Simulation summary

the gas-phase dissociative ionization e⁻ + iPr-amd → (CH3)2CHNC(CH3)N⁺ (rearranged) + iPr + 2 e⁻, parent molecule: the neutral radical of the N,N'-diisopropylacetamidinato ligand | B2GP-PLYP-D3(BJ)//ωB97X-D3(BJ) (remark: not checked against measurements) | thermochemical threshold energy at 0 K 8.60 eV